CrF3(01-12) (5-fold-coordinated site), reaction Cr* + F* + HCl(g) → CrCl* + HF(g) at a top Cr atom (originally bonded to 5 F), cell area 1.27 nm²
functional: rev-vdW-DF2//r²SCAN+rVV10
remark: not checked against measurements; a state may be metastable; its electronic state is in doubt
reaction energy ΔE for taking up the ligand: -0.17 eV

Al(CH3CH(CH2)CH3)Cl2 adsorbed at the Al termination of D0₂₃ ZrAl3(110)
functional: RPBE//rev-vdW-DF2
remark: the same calculation in rev-vdW-DF2 missed its lab check on binding energies
harmonic-oscillator adsorption free energy at 10 Pa, 200 °C: 0.46 eV
harmonic-oscillator adsorption free energy at 10 Pa, 300 °C: 0.74 eV
harmonic-oscillator adsorption free energy at 10 Pa, 400 °C: 1.02 eV

bare (110) surface of InP, etch step *In + *PH2 + HF(g) → *In-F + PH3(g) (HF turning PH2 into PH3; once the site has reacted with 2 HF), in-plane cell area of 1.47 nm²
functional: rev-vdW-DF2//r²SCAN+rVV10
remark: not checked against measurements; a higher saddle may lie on the way; the saddle covers only a later part of the step
E(TS) − E(adsorbed reactants): 0.48 eV
transition-state energy relative to the separated reactants: -0.13 eV

PtF3 adsorbate on Pt(111)
functional: detailed balance with unit sticking on RPBE//rev-vdW-DF2
remark: the same calculation in rev-vdW-DF2 missed its lab check on binding energies
log₁₀ of the desorption rate coefficient in s⁻¹ at 200 °C: -5.7
log₁₀ of the desorption rate coefficient in s⁻¹ at 300 °C: -1.6
log₁₀ of the desorption rate coefficient in s⁻¹ at 400 °C: 1.3

clean (110) face of TiO2 in the rutile structure, O atom (in ClMoO2; bonded to Mo, and to Ti of the surface) of reacted MoO2Cl2 (split into ClMoO2 (on O and Ti) and Cl (on Ti)), surface coverage 0.87 nm⁻²
functional: PBEsol ΔSCF on r²SCAN+rVV10 geometries
remark: not checked against measurements; other products may be lower
O 1s BE shift (reference: O attached to Mo in MoO2Cl2 vapor): -1.51 eV

BCl3/hydroxylated m-ZrO2(001), bridging OH density 7.5 nm⁻², molecularly adsorbed at 0.93 per nm²
functional: rev-vdW-DF2//r²SCAN+rVV10
remark: not checked against measurements
adsorption energy E_ads (negative = exothermic): -1.74 eV

pristine Pd(111), ordered monolayer of the amine C18H39N (R-NH2 → RNH2*, R = octadecyl)
functional: rev-vdW-DF2
remark: not checked against measurements; r2SCAN+rVV10's magnetism here may be an artefact; a small difference, which magnifies errors
reaction energy per additional molecule as coverage goes from 3.81 to 4.36 nm⁻² (negative if favourable): -1.6 eV
reaction energy per additional molecule as coverage goes from 4.36 to 5.09 nm⁻² (negative if favourable): -0.9 eV

gas-phase ligand-exchange reaction CoCl2 + SiH(CH3)3 → CoHCl + SiCl(CH3)3
functional: CCSD(T)//ωB97X-D3(BJ)
remark: not checked against measurements
enthalpy change from reactants to products at 298 K: 44.5 kJ mol⁻¹